When the reaction PH3(g) → PH2* + H* (dissociative adsorption) at the two atoms of one dimer (bare Ge and bare Ge) on clean Ge(001)-2×1 at an in-plane strain of −1.5% (A = 2.48 nm² per surface cell) is calculated with r2SCAN+rVV10, the length of the new P-Ge bond in the product is 2.34 Å and the length of the new H-Ge bond in the product is 1.54 Å.